Simulation summary

Crystal; Symmetry; System; Functional; Remark; Result
BaTc2As2; I4/mmm; -; r2SCAN meta-GGA; the magnetic order is undecided; "maximum on-site magnetic moment 0.78 μB; μ_0M_s 0.18 T; absolute value of the spin polarization at E_F 6 %; min(E_non-FM) − E_FM 1 meV per magnetic atom"
NaCuSnSe2; #129; temperature: 300, doping: 20; r2SCAN with spin-orbit coupling; -; "transport effective mass of electrons for n = 10²⁰ cm⁻³ at 300 K 0.18 m_0; peak thermoelectric power factor (PF) for electrons at 300 K with a constant relaxation time of 10 fs 14.5 μW/(cm K²); n-type PF_max (best axis, 300 K, τ = 10 fs) 21.0 μW/(cm K²); hole m*_cond at p = 10²⁰ cm⁻³ and 300 K 0.56 m_0; maximum p-type power factor at 300 K (τ = 10 fs) 26.1 μW/(cm K²); peak thermoelectric power factor (PF) for holes along the most favourable axis at 300 K with a constant relaxation time of 10 fs 38.9 μW/(cm K²)"